Calculated properties

At the PBEsol level, cubic N1 S3 Sc4 (space group Pm-3m) (remark: doubtful: the cell and its end members may not have kept one structure) shows an energy relative to the composition-weighted average of ScS and ScN in their Fm-3m forms of 200.8 meV atom⁻¹.